First-principles data

We ran HSE06 on C₄H₇I₂NTe₂ in Cc and found that its minimum distance from I to its nearest neighbors is 2.773 Å and its longest I–neighbour distance in the first coordination sphere is 3.558 Å.

When a sheet of CoFePI (+1% biaxial strain in its plane) is calculated with r²SCAN (remark: doubtful), the minimum distance from I to its nearest neighbors is 2.467 Å and the longest I–neighbour distance in the first coordination sphere is 2.480 Å.

We ran r²SCAN on TlAuI₄ in C2/m and found that its minimum distance from I to its nearest neighbors is 2.656 Å and its longest I–neighbour distance in the first coordination sphere is 2.656 Å.

We ran HSE06 on RbCdInI4Br2 in C2 and found that its minimum distance from I to its nearest neighbors is 2.914 Å and its longest I–neighbour distance in the first coordination sphere is 3.003 Å.

We ran HSE06 on PtI₂Br in C2/c and found that its minimum distance from I to its nearest neighbors is 2.610 Å and its longest I–neighbour distance in the first coordination sphere is 3.407 Å.

We ran r2SCAN+D3(BJ) on C2I4O2Pt2 in C2/c and found that its minimum distance from I to its nearest neighbors is 2.625 Å and its longest I–neighbour distance in the first coordination sphere is 2.654 Å.

We ran HSE06 on PbSbSe₂I in C2/m and found that its minimum distance from I to its nearest neighbors is 3.177 Å and its longest I–neighbour distance in the first coordination sphere is 3.177 Å.